## a-SiO2 surface, OH coverage 4.1 nm⁻², etch step (*O)2Si(OH)2 + HCl(g) → (*O)2SiCl(OH) + H2O(g) (HCl replacing OH), Si site with initial Si–O bond lengths of 1.60, 1.63, 1.64 and 1.64 Å, cell area 1.45 nm²
transition-state theory on rev-vdW-DF2//r2SCAN+rVV10 results
remark: r2SCAN+rVV10 missed its lab check on barriers; one patch of a glass that a learned potential made; one site of one small amorphous model; the surface is metastable, as it has a lower form
common logarithm of the reaction frequency per free site in s⁻¹ at 25 °C, gas supplied at 1 Torr: -10.1
common logarithm of the reaction frequency per free site in s⁻¹ at 250 °C, gas supplied at 1 Torr: -4.7
common logarithm of the reaction frequency per free site in s⁻¹ at 600 °C, gas supplied at 1 Torr: -1.8
log10 of the rate constant (s⁻¹) from the adsorbed state at 25 °C: -4.9
log10 of the rate constant (s⁻¹) from the adsorbed state at 250 °C: 2.4
log10 of the rate constant (s⁻¹) from the adsorbed state at 600 °C: 6.2

## SiHF* on Ru(0001)
RPBE//rev-vdW-DF2 results
remark: the same calculation in rev-vdW-DF2 missed its lab check; a bond is so stretched that an adsorbate may be little more than its pieces; some starts fell apart, so it may be short-lived
formation energy w.r.t. HF(g) + SiH4(g) + H2(g): -2.53 eV

## wurtzite Al0.67Sc0.33N in which Ca replaces 6.25% of the cations and 2.08% of the N sites are left vacant for charge compensation, cell relaxed to zero stress, single Al29Sc16Ca3N47 SQS, all units switched together via the layered hexagonal phase
GGA-PBEsol results
remark: the same calculation in r2SCAN+rVV10 missed its lab check; real films switch at far lower fields
intrinsic coercive field for forward switching, from the steepest slope of the energy path: 9.8 MV/cm
intrinsic coercive field for backward switching, from the steepest slope of the energy path: 5.6 MV/cm

## cluster of 6 Ir atoms on Mo(110), without surface reaction
GGA-PBEsol results
remark: the same calculation in r2SCAN+rVV10 missed its lab check
energy of the heaped or upright form less the flat-lying form: 2.75 eV

## C at the S site of monolayer GeS in its puckered, phosphorene-type phase (free-standing)
HSE results
remark: such values missed their lab check
ε(−/0) − Ev: 1.58 eV
Ec − ε(−/0): 0.88 eV
charge-state transition energy E(0/-1) on the absolute vacuum scale: -4.01 eV
ε(2−/−) − Ev: 2.51 eV
Ec − ε(2−/−): -0.06 eV
charge-state transition energy E(-1/-2) on the absolute vacuum scale: -3.08 eV

## MoBr4⁻(g) → MoBr3⁻(g) + Br(g)
ωB97M-V//ωB97X-D3(BJ) results
remark: not checked against measurements
D(0 K): 2.92 eV

## InGaZnO4 quenched into the amorphous state at 270 K ps⁻¹, O atom (bonded to 2 In and 2 Zn; 3.20 Å from the defect) at interstitial H (charge +1; as a hydroxyl; nearest metals Ga at 2.4 Å, In at 2.6 Å, In at 2.8 Å, Zn at 2.9 Å and Ga at 3.1 Å)
r²SCAN results
remark: not checked against measurements; a learned potential made the glass; without the cell's charged background, about 0.2 eV higher per unit of positive charge; with the core hole its sign may differ
initial-state O 1s core-level binding energy shift relative to the O average in the defect-free film: -0.10 eV
initial-state contribution to the O 1s binding energy shift, referenced to the same atom with no defect present: 0.08 eV

## amorphous InGaZnO_x (In/Ga/Zn molar ratio 1/3/2), In atom (bonded to 6 O; 3.90 Å from the defect) at interstitial H (charge +1; as a hydroxyl; nearest metals Ga at 2.4 Å, Ga at 2.5 Å, Ga at 2.5 Å, Ga at 2.7 Å and In at 3.2 Å)
r²SCAN results
remark: such values missed their lab check, which had only other elements; a learned potential made the glass
nuclear quadrupole interaction constant C_Q(¹¹⁵In): -259 MHz
EFG tensor asymmetry: 0.73